According to DFT-r2SCAN, an In atom (with a share of the trapped electrons; neighbours O at 2.12, 2.17 and 2.22 Å; H at 2.22 Å; nearest metal In at 2.92 Å; 1.65 Å from the defect) at an O vacancy holding one H (charge -1; as H on metal; the missing O was bonded to 3 In; nearest metals In at 1.7 Å, In at 1.7 Å, In at 2.2 Å, Zn at 3.1 Å and Zn at 3.3 Å) in amorphous InGaZnO4 with a low mass density of 4.75 g cm⁻³ (remark: not checked against measurements; a learned potential made the glass; it may ionize in a larger cell; metals trap two of the electrons, and in HSE06 such forms are almost never as stable as charge +1; without the cell's charged background, about 0.2 eV higher per unit of positive charge; with the core hole its sign may differ) has an initial-state ΔBE(In 1s) vs. the In mean in the defect-free film of -0.13 eV and a defect-induced initial-state shift in the In 1s binding energy of the same atom of 0.27 eV.
At the DFT-r2SCAN level, Bi on Ge's site next to a vacancy of Ge in diamond-cubic Ge (Fd-3m) (in its lowest form at each charge) shows an algebraically smallest eigenvalue of Pij, the elastic dipole tensor, in the -2 charge state with EF at the valence-band edge (positive if the crystal expands) of -4.8 eV, a middle of the three eigenvalues of the elastic dipole P, charge state q = -2, Fermi level pinned at the VBM, P > 0 for expansion of -2.6 eV and a largest principal elastic dipole component, q = -2, Fermi level referenced to and set at the VBM (positive sign for lattice dilation) of 2.6 eV.
At the rev-vdW-DF2 level, bromine transfer from adsorbed SiBr3Cl to the Si-terminated (10-11) surface of hexagonal MoSi2 to form adsorbed SiBr2Cl (remark: the surface itself rearranges) shows a length of the breaking Si-Br bond in the transition state of 2.54 Å, an imaginary frequency of the transition state (magnitude, rigid slab) of 46 cm^-1, a q_Bader(ads) at the TS of -0.37 e and a ZPE correction to Ea,fwd of -0.03 eV.
According to r2SCAN+rVV10//rev-vdW-DF2, Al(CH3)3* ⟶ Al(CH3)2* + CH3* on Al/Ni-terminated NiAl(110) with a PF3 areal density of 3.2 per nm² (surface cell area 0.94 nm²) (remark: the same calculation in rev-vdW-DF2 missed its lab check on clean surfaces' barriers) has a reverse activation barrier from the separately adsorbed products of 0.52 eV, an Ea,app (from the gas-phase reactant) of -0.72 eV and a transition-state destabilization relative to the clean surface, both energies referenced to the gas (positive = less stable) of 0.30 eV.
According to DFT-PBEsol, F at the coincidence interface of Cu(111) with Ta-terminated trigonal Ta2N(0001) (one solute atom per 0.72 nm², matched at 13:9 surface cells, rotated by 13.9°, Ta2N strained by -1.2% and -1.2%) (remark: the same calculation in r2SCAN missed its lab check; an idealized interface, with no sites tried inside the Ta2N; the conductor would break within itself first) has a Rice-Wang change in work of separation per solute atom, solute on the Cu fracture surface (negative if embrittling) of -1.35 eV.
According to rev-vdW-DF2, the reaction Al(Me-amd)Cl* → AlCl* + Me-amd* on Al/Cu-terminated η2-CuAl(001) (axes b < c < a) (Me-amd: N,N'-dimethylacetamidinate) (remark: the saddle has no imaginary mode on a rigid slab) has a length of the breaking Al-N bond in the transition state of 3.48 Å and a ZPE correction to Ea,fwd of 0.01 eV.
At the r2SCAN+rVV10 + transition-state theory with a kT/h prefactor level, a C dangling bond with three Si back bonds near the interface of SiO2 on 4H-SiC{0001} polar faces (0.8 Å into the 4H-SiC from interface 2, the C face, (000-1), of 4H-SiC against SiO2, total charge 0, reaction: C-H + HF → C-F + H2) (remark: one path at one site in one model; an end point may not be fully relaxed; not checked against measurements) shows a log10 of the forward rate constant (s⁻¹) from the ZPE-corrected barrier at 125 °C of -47.9, a log10 of the forward rate constant (s⁻¹) from the ZPE-corrected barrier at 400 °C of -22.8, a base-10 logarithm of the reverse rate constant (s⁻¹) including zero-point energy at 125 °C of -23.9 and a base-10 logarithm of the reverse rate constant (s⁻¹) including zero-point energy at 400 °C of -8.7.
According to PW6B95-D3(BJ)//ωB97X-D3(BJ), the pre-reaction complex of the gas-phase protolysis MoCl4F + HF → MoCl3F2 + HCl (spin-1/2 state) (remark: not checked against measurements) has an enthalpy at 298 K with respect to the infinitely separated reactants of -18.7 kJ mol⁻¹.
According to LAK on r2SCAN geometries, an H on metal at an O vacancy holding one H (charge +1) in In-Ga-Zn oxide (amorphous, 3:1:1 metal atomic ratio) (remark: such values missed their lab check, which had only other elements; a learned potential made the glass; some sites include a lasting rearrangement of the glass) has an arithmetic mean of the ²H C_Q magnitudes at 24 sites of 0.054 MHz, a lowest absolute value of C_Q(²H) across 24 sites of 0.016 MHz, a ²H nuclear quadrupole coupling constant C_Q (absolute value, maximum over 24 sites) of 0.092 MHz, a SD (1σ) of abs(C_Q) for ²H over 24 sites of 0.018 MHz, a ²H quadrupole coupling constant magnitude C_Q averaged over the 7 sites where the ²H bonds to 2 In of 0.052 MHz and a size of the quadrupole coupling C_Q of ²H, mean over the 7 sites where it's bonded to 1 In and 1 Ga of 0.061 MHz.
At the DFT-HSE06 level, an O atom (bonded to 1 N at 1.21 Å and 1 In at 2.36 Å with an angle of 95°; bonded to the added N; 0.5 Å into the amorphous InGa3Zn2O8 from the interface) at an O vacancy with added N (charge +5; 0.3 Å into the amorphous InGa3Zn2O8 from the interface) in a stack of non-crystalline HfO2 layer over a non-crystalline InGa3Zn2O8 underlayer (remark: one small model of the interface; includes a wider rearrangement of the stack; atoms move off their sites) shows an O IAO charge (ground state) of -0.25 e.
According to r2SCAN on HSE06 geometries, a substitutional rhenium impurity at the zinc site (ReZn) in OZn (charge +3, spin 1, about C3v symmetry, nucleus: Re with 5 O at 1.86 to 2.10 Å, part of the defect and with the most spin) has a spin-up minus spin-down electron count in the atom's Voronoi cell of 1.426 electrons.
At the DFT-r2SCAN level, a silicon interstitial defect (Si_i) in CMo2 (Pbcn, No. 60) (remark: not checked against measurements) shows a Si defect formation energy (reference: elemental bulk Si) of 3.59 eV.
At the RPBE//rev-vdW-DF2 level, the reaction CH3C(C)NCCHN* → CH3C(C)NC* + HCN* on Al/Co-terminated CoAl(110) precovered with 2.2 I per nm² (surface cell area 0.91 nm²) (remark: not checked against measurements) shows a reaction energy relative to isolated adsorbed species, without coadsorbate interactions of -0.69 eV.
At the PBEsol ΔSCF on r2SCAN+rVV10 geometries level, a Cl atom (in Cl2Si; bonded to Si) of reacted SiHCl3 (split into Cl2Si (on Rh), H (on Rh) and Cl (on Rh)) on clean Rh(111) (at a coverage of 1.01/nm²) (remark: its lab check passed, but had no case like this; other products may be lower) shows a Cl 2p3/2 core-level binding energy (CLBE, Fermi-level reference, aligned to one measured peak) of 198.89 eV.
At the ωB97M-V/SMD//B3LYP-D4 level, the aqueous cleavage of the Si-N bond of SiF3-NHSi(CH3)3 (a cluster model of SiCN) by acid hydrolysis with H3O⁺ (3 further explicit waters, etchant at 1 mol/L, associative path) (remark: this method missed its lab check; in ωB97M-V/SMD it lies below a neighboring minimum, so is no barrier from that side; probably too high, as the hydronium must stay beside the bond) shows a relative Gibbs energy of TS1 (Si-O formation, 25 °C, separated reactants taken as zero) of 49.0 kJ mol⁻¹ and a ΔG of TS2 vs. separated reactants (H transfer, 25 °C) of 49.0 kJ mol⁻¹.
According to DFT-r2SCAN, S migration by the vacancy mechanism in zinc-blende GaP (F-43m) (path: the lowest for long-range travel, on P's site, paired with a vacancy of P, charge -2) (remark: a rival form or path lies close; not checked against measurements) has a pressure derivative of the migration barrier, dE_m/dP of -4.2 Å^3, a biaxial strain sensitivity of the activation energy for migration, (001) plane, tension positive, signed minimum over orientations of 7 meV/%, a biaxial strain sensitivity of the activation energy for migration, (001) plane, tension positive, signed maximum over orientations of 60 meV/%, a min. dE_m/dε over orientations (uniaxial stress ∥ [110], tensile ε > 0) of -107 meV/% and a highest change in migration barrier per unit tensile strain over all orientations, uniaxial stress along [110] of 139 meV/%.
According to DFT-HSE06, an aluminum–boron defect pair (AlSi–BC) in zinc-blende CSi (3C polytype, charge -1, spin 1/2, about C3v symmetry, nucleus: Si with 4 C at 1.86 to 1.90 Å, 4.89 Å from the atom with the most spin, mean of 3 alike) (remark: the isotropic part lacks core polarization) has an isotropic hyperfine constant a(²⁹Si) of -6.30 MHz and an A_dip(²⁹Si) (A∥ = A_iso + 2A_dip) of -1.35 MHz.
According to rev-vdW-DF2//r2SCAN+rVV10, the etch step (*C)2(*CH)CH + Br(g) → (*C)2(*CH)C• + HBr(g) (Br• taking H) on mono-H diamond(100)-(2×1), one H per dimer atom (1.01 nm² surface cell) (remark: not checked against measurements; without the halogen atom's spin-orbit coupling) has an energy of reaction between the separated reactants and the separated products of 0.63 eV.
At the PBEsol ΔSCF on r2SCAN+rVV10 geometries level, an O atom (in C11H10Co2O5; bonded to C, and to 2 Mo of the surface) of the adsorbed product of the step CCTBA → CO* + C11H10Co2O5* (CCTBA dissociates at its Co-C bond) on bare Mo(110) (coverage 0.89 per nm²) (remark: its lab check passed, but had no case like this; the product may have lower forms) shows an O 1s core-level binding energy (CLBE, Fermi-level reference, aligned to one measured peak) of 531.51 eV.
According to r2SCAN+rVV10//rev-vdW-DF2, the reaction Pt(CH3)2(CO)2* → Pt(CH3)(CO)2* + CH3* on Si-terminated PtSi(011) (axes b < a < c) precovered with 17.7 Pt per nm² (surface cell area 1.58 nm²) (remark: the same calculation in rev-vdW-DF2 missed its lab check on clean surfaces' barriers; the clean surface's value is doubtful) has a transition-state destabilization relative to the clean surface, both energies referenced to the gas (positive = less stable) of -0.90 eV.
According to r2SCAN on r2SCAN+rVV10 geometries, a surface O atom (bonded to H and Sn, and to Ti of the adsorbate; 0.1 Å above the adsorbate-free surface's top heavy atom) beside the adsorbed product of the step O-H* + TiCl4 → O-TiCl3* + HCl on rutile SnO2(110) hydroxylated to 4.7 terminal OH and 4.7 bridging OH per nm² (at a coverage of 0.78/nm²) (remark: the product may have lower forms) has a Bader effective charge of oxygen in the ground state of -1.29 e and a QTAIM charge of O in the presence of the core hole, including the hole's charge of -0.82 e.
At the ωB97M-V/C-PCM//B3LYP-D4 level, the aqueous-phase scission of the Si-O linkage by OH⁻ in the Si(CH3)(OH)2-OSiH3 cluster representing an organosilicate low-κ dielectric (no further explicit waters, etchant at 1 mol/L, associative path) (remark: this method missed its lab check; with so few waters the separated reactants lie too high, so the etchant seems too reactive) shows a G_rel of the reactant complex (RC) at 25 °C, with the infinitely separated reactants set to zero of -66.2 kJ mol⁻¹, a relative Gibbs energy of TS1 (Si-O formation, 25 °C, separated reactants taken as zero) of -13.0 kJ mol⁻¹, a relative Gibbs energy of the intermediate adduct (25 °C, separated reactants taken as zero) of -44.5 kJ mol⁻¹, a relative free energy of TS2 at 25 °C (Si-O cleavage, separated reactants taken as zero) of -36.2 kJ mol⁻¹ and a ΔG(separated reactants → product complex) at 25 °C of -70.0 kJ mol⁻¹.
According to HSE06 on r2SCAN geometries, an O atom (bonded to 4 In; 3.01 Å from the defect) at an O vacancy with one H 3.3 Å away (charge -1; as H on metal; the missing O was bonded to 3 In; the metals nearest to the vacant site are In at 1.4 Å, In at 1.9 Å, In at 2.3 Å, In at 3.1 Å and In at 3.8 Å) in am-In2O3 (remark: such values missed their lab check; a learned potential made the glass; metals trap two of the electrons, and in HSE06 such forms are almost never as stable as charge +1) has a ¹⁷O quadrupolar coupling constant C_Q of -1.16 MHz.
At the r2SCAN with HSE06 band edges level, In on La's site in hexagonal La2O3 (P-3m1) (remark: such peaks were too low in GaN) shows a luminescence band maximum for radiative capture of a hole by the defect with charge -2 of 2.26 eV.